DFT results

SrPd4Sn2 (space group P42/mnm)
functional: r2SCAN
width of the hyperbolic frequency range: 0.00 eV
average interband contribution to Im(ε) in the 800–2500 nm range: 37

BaSrPd (space group Imma)
functional: r2SCAN
width of the hyperbolic frequency range: 0.00 eV
average interband contribution to Im(ε) in the 800–2500 nm range: 23

La2Cu2Au3 (space group Cmcm)
functional: r2SCAN
width of the hyperbolic frequency range: 0.00 eV
average interband contribution to Im(ε) in the 800–2500 nm range: 44

YRhBi2 (space group I4/mmm)
functional: r2SCAN+rVV10
width of the hyperbolic frequency range: 0.00 eV
average interband contribution to Im(ε) in the 800–2500 nm range: 41

La5Au4Ga (space group P4/mmm)
functional: r2SCAN
width of the hyperbolic frequency range: 0.00 eV
average interband contribution to Im(ε) in the 800–2500 nm range: 35

CaAg3In2 (space group P63/mmc)
functional: r2SCAN
width of the hyperbolic frequency range: 0.00 eV
average interband contribution to Im(ε) in the 800–2500 nm range: 33

Fe6IrGe (space group R-3m)
functional: r2SCAN
width of the hyperbolic frequency range: 0.00 eV
average interband contribution to Im(ε) in the 800–2500 nm range: 40

PdGa2 (space group Cmce)
functional: r2SCAN
width of the hyperbolic frequency range: 0.00 eV
average interband contribution to Im(ε) in the 800–2500 nm range: 40

BaPt2In2 (space group I4/mmm)
functional: r2SCAN
width of the hyperbolic frequency range: 0.00 eV
average interband contribution to Im(ε) in the 800–2500 nm range: 28

SmCd2 (space group P6/mmm)
functional: r2SCAN
width of the hyperbolic frequency range: 0.00 eV
average interband contribution to Im(ε) in the 800–2500 nm range: 23

Ti2AgZn3 (space group P4/mmm)
functional: r2SCAN
width of the hyperbolic frequency range: 0.00 eV
average interband contribution to Im(ε) in the 800–2500 nm range: 35

CaFe2Al (space group Pmma)
functional: r2SCAN
width of the hyperbolic frequency range: 0.00 eV
average interband contribution to Im(ε) in the 800–2500 nm range: 32

CaRh3Ga2 (space group P6/mmm)
functional: r2SCAN
width of the hyperbolic frequency range: 0.00 eV
average interband contribution to Im(ε) in the 800–2500 nm range: 38

Zr5Si2Se2 (space group Cmce)
functional: r2SCAN
width of the hyperbolic frequency range: 0.00 eV
average interband contribution to Im(ε) in the 800–2500 nm range: 43

Ba8RhPt2In (space group P2/m)
functional: r2SCAN
width of the hyperbolic frequency range: 0.00 eV
average interband contribution to Im(ε) in the 800–2500 nm range: 21

CaCo2B2 (space group Fddd)
functional: r2SCAN
width of the hyperbolic frequency range: 0.00 eV
average interband contribution to Im(ε) in the 800–2500 nm range: 31